DFT results

compound & symmetry & case & method & remark & mean atomic volume [Å³ per atom] \\
\hline
CsCl-type rhodium aluminide & - & -1.5% biaxial strain in the (001) plane & LAK & - & 13.4 \\
Ti$_{3}$Nb$_{2}$V$_{2}$N$_{7}$ (titanium niobium vanadium nitride) & No. 160 & at 10 GPa & SevenNet-l3i5 (machine-learned potential) & - & 9.5 \\
Ta$_{4}$Au intermetallic & No. 69 & - & EAM (force field) & doubtful: it relaxed to a cell whose proportions differ from the given one's by over 8% & 18.2 \\
SbNi$_{8}$CuSn$_{2}$ & No. 156 & - & r²SCAN+rVV10 & - & 12.6 \\